DFT results

| Compound | Space group | Case | Method | Remark | Surface energy γ [J m-2] |
|---|---|---|---|---|---|
| ZrRhIn | P-62m, #189 | (30-32) surface plane | r2SCAN | - | 1.55 |
| CdNiO3 | R-3, #148 | (10-17) surface plane, non-spin-polarized | r2SCAN+U | - | 1.27 |
| Na4ZnO3 | Cc | (11-2) surface | r2SCAN | may be polar | 0.62 |
| ErBiO4 | P2/c, #13 | (010) surface plane | r2SCAN | - | 1.10 |
| YSiHBrF3 | Cmcm, #63 | (100) surface plane | r2SCAN | - | 0.01 |
| Y8Pt8O27 | Pmm2 | (011) surface | r2SCAN | may be polar | 1.48 |
| GeSi2O6 | P43212, #96 | (103) surface plane | r2SCAN | may be polar | 1.51 |
| WC-type osmium monoboride | - | (11-20) surface plane | PBEsol | - | 3.77 |
| lanthanum scandium gallium garnet | Ia-3d, #230 | (211) surface plane | r2SCAN | may be polar | 1.57 |
| Ca2PtInGaAs3 | P3m1, #156 | (01-11) surface plane | r2SCAN+rVV10 | - | 0.85 |
| NaYMgTeSe2 | R3m, #160 | (01-15) surface plane | r2SCAN | may be polar | 0.47 |
| Cs2CdSnTe4 | Fddd | (013) surface | r2SCAN+rVV10 | - | 0.22 |
| Li3Zn2Sn4 | P63/mmc | (0001) surface | r2SCAN | - | 0.58 |
| iron trialuminide | P42/mnm, #136 | (111) surface plane, non-spin-polarized | r2SCAN | - | 1.86 |
| calcium tungstate | I41/amd, #141 | (301) surface plane | r2SCAN | - | 0.52 |
| ZnBe31O32 | I-4m2 | (112) surface | r2SCAN | - | 2.81 |
| trifluorosulfonium tetrafluoroborate | I-4, #82 | (121) surface plane | r2SCAN+rVV10 | perhaps lowered by a distortion | 0.09 |
| Fe2CoNi | Pmmm | (110) surface | r2SCAN | - | 2.09 |
| CuRhO2 | P63/mmc | (10-11) surface | r2SCAN+U | - | 1.53 |
| chlorotrifluoromethane | R3m, #160 | (13-41) surface plane | r2SCAN+rVV10 | - | 0.09 |
| In4AsP3 | Amm2, #38 | (010) surface plane | r2SCAN+rVV10 | - | 0.80 |
| LaMg12 | I4/mmm | (110) surface | r2SCAN | - | 0.93 |
| PbSe3 | P-421m, #113 | (201) surface plane | r2SCAN+rVV10 | - | 0.41 |
| Ti2GeO6 | Pnnm, #58 | (100) surface plane | r2SCAN | - | 0.89 |
| Sc2MoC2Se | P-3m1, #164 | (01-12) surface plane | r2SCAN | - | 0.80 |
| GdTa7O19 | P-6c2, #188 | (10-11) surface plane | r2SCAN | - | 1.30 |
| Ca4MgS5 | I4/mmm | (112) surface | r2SCAN | - | 0.58 |
| Tl3AsSe3 | P213 | (111) surface | r2SCAN+rVV10 | - | 0.33 |
| CuInGe2N4 | I-4, #82 | (102) surface plane | r2SCAN+rVV10 | - | 2.00 |
| MgHg4Se5 | I-4m2 | (001) surface | r2SCAN+rVV10 | - | 0.25 |
| antimony telluroiodide | C2/m, #12 | (20-3) surface plane | r2SCAN+D4 | - | 0.20 |
| CdZnSb3As | P21/c, #14 | (110) surface plane | r2SCAN | - | 0.32 |